First-principles data

DD-r2SCANH gives the strontium magnesium hydride SrMg2H6 (P4/mmm) (external pressure of 12 GPa) a calculated band gap of 4.88 eV.
r2SCAN+D3(BJ) predicts that TaNb3Se2 (P4mm) (+1.5% biaxial strain in the (001) plane) has a lowest optical phonon at the zone centre (negative if imaginary) of 53.74 cm⁻¹.
LDA gives the hafnium zirconium titanium nitride Hf2ZrTi3N6 (C2/m) a volume of 10.2 Å³ per atom.
GGA-PBEsol predicts that intermetallic PdCu3 (I4/mmm) (remark: without LO-TO splitting) has a highest zone-center phonon of 252 cm⁻¹.
PET-MAD-S 1.6 (machine-learned potential) predicts that MoTiSiGe3 (C2) ((010)-plane biaxial strain: -2.25%, cell clamped out of plane) has an energy relative to the unstrained cell of 21.28 meV/atom and a mean in-plane stress, positive in tension of -10.84 GPa.
GGA-PBEsol predicts that intermetallic WMoPd4 (P4/mmm) has a volume of 14.7 Å³ per atom.
HISS predicts that intermetallic Pt2CuZn (P4/mmm) has a bulk modulus of 196 GPa.
GGA-PBEsol predicts that Li2GeSe2Te (Imm2) (-1.5% biaxial strain in the (001) plane) (remark: doubtful) has a static dielectric constant of 9.1.